Within DD-RSH-CAM, a Si interstitial defect (Si_i) in luzonite Ga3AlAs4 (ordered alloy) (remark: a charge may not be stable; a lower state may be missing; a further charge may be stable; this method missed its lab check) is found to have a lowest stable charge of -2 e.
Within DD-RSH-CAM, an Ir dopant on an Al site (IrAl) in Al7BN8 [Cm] (ordered compound, not a random alloy, Wyckoff site 4b, 4 × N at d_avg = 1.90 Å) is found to have a lowest stable charge of -4 e.
A Mo dopant on a Si site (MoSi) in sinoite (Si2ON2) was studied in r2SCAN with HSE06 band edges (remark: a further charge may be stable), where its lowest stable charge equals -4 e.
Within DD-RSH-CAM, a Pb dopant on a Hf site (PbHf) in 1T-HfS2 is found to have a lowest stable charge of -2 e.
A S dopant on an O site (SO) in PbZrO3 [Pbam] (4f site, 2-fold Zr coordination, mean distance 2.05 Å) was studied in HSE (remark: a charge may not be stable; a lower state may be missing; a further charge may be stable), where its lowest stable charge equals -2 e.
Within DD-RSH-CAM, Re on Al's site in InAl3As4 [P-43m] (an ordered alloy) is found to have a lowest stable charge of -1 e.
Within r2SCAN with HSE06 band edges, Rh on Zn's site in MgZnO2 [Pmc21] (an ordered alloy) is found to have a lowest stable charge of 0.00 e.
Within DD-RSH-CAM, a Mn dopant on a Sc site (MnSc) in ScAl7N8 [Cm] (ordered alloy) (remark: this method missed its lab check) is found to have a lowest stable charge of -1 e.
Within HSE, Sc on Si's site in Si2CN4 [Aea2] (remark: a further charge may be stable; not checked against measurements) is found to have a lowest stable charge of -1 e.
A Pt dopant on an In site (PtIn) in InAl3P4 [P-43m] (ordered alloy) was studied in DD-RSH-CAM, where its lowest stable charge equals -2 e.
Rh on Dy's site in Dy2O3 [Ia-3] (on the 8a site with 6 O neighbours at a mean 2.28 Å) was studied in r2SCAN with HSE06 band edges (remark: a charge may not be stable; a further charge may be stable), where its lowest stable charge equals -4 e.